DFT results

La2Pt4AgSn3 (P-4m2); r²SCAN; 4d-projected electron count per Ag site in the occupied bands: 9.8; band center ε_4d − E_F of occupied Ag states: -4.77 eV; 5s-projected electron count per Sn site in the occupied bands: 1.4; band center ε_5s − E_F of occupied Sn states: -7.96 eV; 5p-projected electron count per Sn site in the occupied bands: 2.8; band center ε_5p − E_F of occupied Sn states: -3.32 eV
KAgSn2I6 (R3); r²SCAN+rVV10; 3p-projected electron count per K site in the occupied bands: 6.0; centroid of the occupied K 3p PDOS (E_VBM = 0): -13.97 eV; 4d-projected electron count per Ag site in the occupied bands: 9.9; centroid of the occupied Ag 4d PDOS (E_VBM = 0): -3.36 eV; 5s-projected electron count per Sn site in the occupied bands: 1.9; centroid of the occupied Sn 5s PDOS (E_VBM = 0): -6.03 eV
BaCaYSbO₆ (No. 216); r²SCAN; 5p-projected electron count per Sb site in the occupied bands: 1.1; centroid of the occupied Sb 5p PDOS (E_VBM = 0): -4.12 eV; 2p-projected electron count per O site in the occupied bands: 5.1; centroid of the occupied O 2p PDOS (E_VBM = 0): -1.80 eV
USe₂O₇ (No. 2); r²SCAN+rVV10; 2p-projected electron count per O site in the occupied bands: 4.6; centroid of the occupied O 2p PDOS (E_VBM = 0): -2.59 eV
C₇H₁₁N₃O₄ (No. 4); r²SCAN+rVV10; 2p-projected electron count per N site in the occupied bands: 3.1; centroid of the occupied N 2p PDOS (E_VBM = 0): -4.68 eV
Zr2MoGa (P4/mmm); r²SCAN; 4p-projected electron count per Ga site in the occupied bands: 2.3; band center ε_4p − E_F of occupied Ga states: -2.23 eV
PbGaPuO₅ (No. 15); r²SCAN+U; 4p-projected electron count per Ga site in the occupied bands: 0.8; centroid of the occupied Ga 4p PDOS (E_VBM = 0): -3.59 eV; 6d-projected electron count per Pu site in the occupied bands: 1.5; centroid of the occupied Pu 6d PDOS (E_VBM = 0): -3.73 eV; 5f-projected electron count per Pu site in the occupied bands: 4.6; centroid of the occupied Pu 5f PDOS (E_VBM = 0): -1.91 eV
BaCu₂Si (No. 63); r²SCAN; 5p-projected electron count per Ba site in the occupied bands: 6.0; band center ε_5p − E_F of occupied Ba states: -14.11 eV; 3d-projected electron count per Cu site in the occupied bands: 9.7; band center ε_3d − E_F of occupied Cu states: -3.39 eV; 3p-projected electron count per Si site in the occupied bands: 3.8; band center ε_3p − E_F of occupied Si states: -3.12 eV
MgCr2O7 (P21); r²SCAN; 3d-projected electron count per Cr site in the occupied bands: 3.9; centroid of the occupied Cr 3d PDOS (E_VBM = 0): -3.75 eV; 2p-projected electron count per O site in the occupied bands: 4.7; centroid of the occupied O 2p PDOS (E_VBM = 0): -2.24 eV
Ba₂Ca₂Bi₂O (No. 139); r²SCAN+rVV10; 5p-projected electron count per Ba site in the occupied bands: 6.0; centroid of the occupied Ba 5p PDOS (E_VBM = 0): -13.49 eV; 6s-projected electron count per Bi site in the occupied bands: 1.8; centroid of the occupied Bi 6s PDOS (E_VBM = 0): -9.81 eV; 6p-projected electron count per Bi site in the occupied bands: 4.9; centroid of the occupied Bi 6p PDOS (E_VBM = 0): -1.28 eV
Ba₃Cu₂In₉ (No. 71); r²SCAN; 5p-projected electron count per Ba site in the occupied bands: 5.9; band center ε_5p − E_F of occupied Ba states: -13.80 eV; 3d-projected electron count per Cu site in the occupied bands: 9.8; band center ε_3d − E_F of occupied Cu states: -2.76 eV; 5s-projected electron count per In site in the occupied bands: 1.2; band center ε_5s − E_F of occupied In states: -5.55 eV
CoAu₃(NH₃)₆(CN)₆·2H₂O (No. 2); r²SCAN+rVV10; 3d-projected electron count per Co site in the occupied bands: 7.4; centroid of the occupied Co 3d PDOS (E_VBM = 0): -1.48 eV; 5d-projected electron count per Au site in the occupied bands: 9.5; centroid of the occupied Au 5d PDOS (E_VBM = 0): -2.91 eV; 2p-projected electron count per C site in the occupied bands: 2.6; centroid of the occupied C 2p PDOS (E_VBM = 0): -4.03 eV
RbVO(PO₄) (No. 19); r²SCAN+U; 4p-projected electron count per Rb site in the occupied bands: 6.0; centroid of the occupied Rb 4p PDOS (E_VBM = 0): -9.41 eV; 3d-projected electron count per V site in the occupied bands: 3.1; centroid of the occupied V 3d PDOS (E_VBM = 0): -3.09 eV; 3p-projected electron count per P site in the occupied bands: 1.0; centroid of the occupied P 3p PDOS (E_VBM = 0): -6.40 eV
Y₂Ni₃PtAs₄ (No. 115); r²SCAN; 4s-projected electron count per As site in the occupied bands: 1.6; band center ε_4s − E_F of occupied As states: -12.22 eV; 4p-projected electron count per As site in the occupied bands: 3.7; band center ε_4p − E_F of occupied As states: -4.74 eV
Na₄Ho₃BiO₈ (No. 166); r²SCAN; 2p-projected electron count per O site in the occupied bands: 5.0; centroid of the occupied O 2p PDOS (E_VBM = 0): -2.50 eV
BaMg₂IrAl (No. 123); r²SCAN; 5p-projected electron count per Ba site in the occupied bands: 6.0; band center ε_5p − E_F of occupied Ba states: -14.30 eV; 5d-projected electron count per Ir site in the occupied bands: 8.6; band center ε_5d − E_F of occupied Ir states: -2.74 eV; 3p-projected electron count per Al site in the occupied bands: 2.8; band center ε_3p − E_F of occupied Al states: -2.25 eV